Computed values

Calculations on Ga3Si on amorphous HfO2 with DFT-r2SCAN (remark: a learned potential made the glass; this method failed a lab check: effective work function on HfO₂) yield an effective work function of 3.895 eV. Calculations on the GaN/a-Hf₀.₈Sr₀.₂O₁.₁N₀.₄₇ interface with DFT-r2SCAN (remark: a learned potential made the glass) yield an insulator density of 8.216 g/cm³ and an insulator's optical permittivity of 4.522.